Ta2VFe4Al (P4/mmm) was studied in r2SCAN meta-GGA, where its volume equals 13.1 Å3/atom. Within r2SCAN meta-GGA, Mg<sub>9</sub>TcC<sub>10</sub>N<sub>20</sub> (P-3m1) is found to have a ΔH<sub>f</sub> of -0.63 eV atom⁻¹. Within r2SCAN meta-GGA, IrOsNb (I4<sub>1</sub>/amd) (along: 0 0 1) is found to have an ideal strength under tension parallel to c of 43.2 GPa and a tensile strain at maximum stress of 18 %. BaSr3Pt5 (Amm2) was studied in r2SCAN meta-GGA, where its calculated bandgap equals 0.00 eV.